Simulation summary

* rhombohedral PbHgS2 (lead mercury sulfide) (R3m), neutral mercury-on-lead antisite defect, 28-site supercell, all Δμ = 0 relative to the elemental phases: r²SCAN formation energy 1.0 eV
* NaLaOSe (R3m), (11-20) surface, 12.0 Å film: r²SCAN ionization energy 4.3 eV
* L10 FePt, (110) slab, 7.6 Å thin film: GGA-PBEsol surface energy 2.6 J/m2
* chalcopyrite CuGaSe2, (110) slab, 7.9 Å thin film: GGA-PBEsol electron affinity 4.1 eV; vs lab value: CuGaSe2 (I-42d): electron affinity 4 eV
* B2 ZrRu (Pm-3m): BLYP density of states within about 0.4 eV of the Fermi level 0.409 states/eV per atom
* monoclinic In6Ga2PAs7 (Pm), magnesium substitutional on gallium (next to 3 As and 1 P), substitution level 1/4: DFT-LDA (remark: doubtful: it includes the strain energy of another functional's geometry) substitution energy 0.2 eV
* cubic NbTaMo2 intermetallic (Fm-3m): GGA-PBEsol density of states within about 0.2 eV of the Fermi level 0.587 states/eV per atom
* cubic YCu intermetallic (Pm-3m), (110) slab, 12.3 Å thin film: GGA-PBE mean distance to the nearest neighbour 2.915 Å, distance between the film's outermost nuclei 9.884 Å, shortest distance between two atoms 2.853 Å
* triclinic In4Ga3As4Sb3 (P1), neutral antimony monovacancy (next to 4 In), 28-site supercell, all Δμ = 0 relative to the elemental phases: GGA-PBEsol formation energy 1.8 eV
* Tl3Cl2I (P-6m2), (11-20) surface, 4.6 Å film: PBE0@PBE computed band gap 4.3 eV
* In2TeSe, phosphorus substitutional on tellurium in a sheet, with 25% phosphorus: HSEsol (remark: doubtful) ionization energy 5.9 eV
* cubic Mg3Cd intermetallic (Pm-3m), (111) slab, 12.7 Å thin film: GGA-PBE density of states within about 0.2 eV of the Fermi level 0.466 states/eV per atom
* triclinic In2GaAl3P2N4 (P1): GGA-PBE mean distance from P to its 4 nearest neighbours 2.435 Å
* hexagonal Hf5GaSn3 intermetallic (P6_3/mcm), scandium substitutional on hafnium (8-fold site), substitution level 1/20: GGA-PBEsol density of states within about 0.4 eV of the Fermi level 0.576 states/eV per atom
* B1 ScN, (001) slab, 13.5 Å thin film: DFT-LDA (remark: doubtful: it includes the strain energy of another functional's geometry) surface energy 1.5 J/m2
* tetragonal ZrCuSiAs (P4/nmm), (100) slab, 5.5 Å thin film: DFT-LDA computed band gap 0.0 eV
* nickeline (NiAs), (10-10) slab, 9.5 Å thin film: GGA-PBE work function 4.8 eV
* SnSiO4 (P2): r2SCAN+D3(BJ) (remark: doubtful: it includes the strain energy of another functional's geometry) formation energy -2.3 eV/atom
* L10 PdZn (P4/mmm), (101) surface, 8.9 Å film: DFT-LDA (remark: doubtful) density of states within about 0.2 eV of the Fermi level 0.305 states/eV per atom
* L12 Fe3Ni, (111) slab, 4.0 Å thin film: GGA-PBEsol computed band gap 0.0 eV
* rhombohedral PbCdTe2 (lead cadmium telluride) (R-3m), neutral cadmium-on-tellurium antisite defect, 28-site supercell, all Δμ = 0 relative to the elemental phases: GGA-PBE (remark: doubtful: it includes the strain energy of another functional's geometry) formation energy 1.4 eV
* hexagonal In2CO (P-6m2), arsenic substitutional on carbon, substitution level 1/8: revPBE+D3(BJ) density of states within about 0.4 eV of the Fermi level 0.065 states/eV per atom
* Hf2ZrSe2S4, sheet: PET-OMAD-S (machine-learned potential) energy of mixing from Hf2ZrSe6 and Hf2ZrS6 as such sheets -1.805 meV/atom
* NbW3 (Cmmm), (010) surface, 4.5 Å film: GGA-PBE computed band gap 0.0 eV